Simulation summary

v2-sregTM run on orthorhombic Ir3Mo4Pt (Fmm2, orthorhombic) finished: average DOS within approximately ±0.2 eV of the Fermi level = 0.585 states/eV per atom
OFR2 run on fluorite-type PtAl2 (Fm-3m), -1.2% uniaxial strain along [001] finished: average DOS within approximately ±0.2 eV of the Fermi level = 0.395 states/eV per atom, average vF = 9.869 10⁵ m/s, strain energy = 0.761 meV per atom, longitudinal stress in uniaxial tension (+) or compression (−) = -1.185 GPa
HSE06 run on tetragonal Ag2BaSi2 (I4/mmm, tetragonal), (110)-plane biaxial strain: -1% finished: average DOS within approximately ±0.2 eV of the Fermi level = 0.319 states/eV per atom, strain energy = 1.813 meV per atom, direction-averaged in-plane stress σip (positive for tension) = -1.347 GPa
SOGGA run on tetragonal IrTi4 (I4/m, tetragonal) finished: average DOS within approximately ±0.2 eV of the Fermi level = 1.291 states/eV per atom
GGA-PBEsol run on tetragonal NiRh2Zr (P4/mmm, tetragonal) finished: average DOS within approximately ±0.2 eV of the Fermi level = 1.067 states/eV per atom, average vF = 3.110 10⁵ m/s, VRH shear modulus G = 108.3 GPa, Hill-averaged Young's modulus = 279.3 GPa, elastic tensor component C11 = 326.1 GPa, elastic tensor component C12 = 158.4 GPa
WC run on trigonal AsB3InN3 (P3m1, trigonal) finished: average DOS within approximately ±0.2 eV of the Fermi level = 0.162 states/eV per atom
GGA-PBEsol run on orthorhombic CY3 (Immm, orthorhombic) finished: average DOS within approximately ±0.2 eV of the Fermi level = 1.314 states/eV per atom, average vF = 2.135 10⁵ m/s
HSE12 run on tetragonal AuNbTa (P4/nmm, tetragonal) finished: average DOS within approximately ±0.2 eV of the Fermi level = 0.484 states/eV per atom